Simulation summary

DFT (r2SCAN) predicts that Sc2AgCu2 (I4/mmm) has a compression modulus of 100 GPa.
SevenNet-l3i5 (machine-learned potential) gives Y₂PbC (P6₃/mmc, hexagonal) (on the lattice of Y2SnC) a modulus of rigidity (Hill average) of 43.90 GPa, a Hill Young's modulus EH of 112.9 GPa, an elastic constant C11 of 143.6 GPa, an elastic constant C12 of 64.27 GPa, an elastic constant C13 of 54.78 GPa and an elastic constant C33 of 155.2 GPa.
vdW-DF2 gives Ga₄AlBAs₆ (P3m1, trigonal) (+2% biaxial strain in the (11-20) plane) an energy difference ΔE with respect to the unstrained lattice of 6.514 meV/atom and a mean in-plane stress σ∥ (positive = tensile) of 2.102 GPa.
BEEF-vdW gives In3S4 (Cmmm) (-3% uniaxial strain along [010], other dimensions held) a N(E) within ~0.2 eV of EF of 0.145 states/eV per atom and a σ_uniaxial (tensile > 0) of -3.584 GPa.
hybrid DFT (HSE06) predicts that ZnTe (P4/nmm, tetragonal) has a computed band-gap energy of 1.13 eV. Experiment gives ZnTe (F-43m) a band gap of 2.2 eV (approximate).
DFT-PBEsol predicts that Sr₂HFBr₂ (P4̄m2, tetragonal) (on the lattice of Ba2HFBr2) has a CBM effective mass of 0.49 m0.
MS0 gives WSBr₄ (P1̄, triclinic) (on the lattice of WSCl4) a median optical transition energy E_med of 3.377 eV.
DFT (r2SCAN) predicts that HgPbZn₂Te₄ (C2/m, monoclinic) has a ΔHf of -0.24 eV per atom.
DFT-PBEsol predicts that AlNi₂Cu₅ (C2/m, monoclinic) (at 5 GPa) has a N(E) within ~0.2 eV of EF of 0.389 states/eV per atom.
DFT (r2SCAN) predicts that CaPuO₄ (R3̄m, rhombohedral) has a volume of 12.6 Å³ per atom.
GW (G0W0 from r2SCAN) predicts that AsF₃ (Ama2, orthorhombic) has a computed minimum direct energy gap of 9.403 eV and a median optical transition energy E_med of 13.67 eV.
PBEsol+DMFT gives CaCo₅ (P6/mmm, hexagonal) a largest paramagnetic-state d-shell local moment at long times of 1.077 Bohr magnetons, a max. instantaneous d moment of 1.655 Bohr magnetons and a quasiparticle mass renormalisation of 3.105.
PET-OMat-S (machine-learned potential) gives CoGe₂ (P4₂/mnm, tetragonal) a ΔHf of -0.08 eV per atom.
vdW-DF-C09 gives Pd3TeSSe4 (P3m1) (remark: doubtful: it includes the strain energy of another functional's geometry) a ΔHf of -0.26 eV per atom.
DFT-PBEsol gives Mn₄C₂PSe (P6̄m2, hexagonal) an elastic constant C13 of 152.9 GPa, an elastic constant C33 of 265.6 GPa, an elastic constant C44 of 25.05 GPa, a largest on-site spin moment of 1.747 Bohr magnetons, a polycrystalline Poisson's ratio ν (Hill average) of 0.377 and a polycrystalline P-wave velocity of 6.218 km/s.
HSE12s gives Gd₃Ga₅O₁₂ garnet a largest on-site spin moment of 6.966 Bohr magnetons.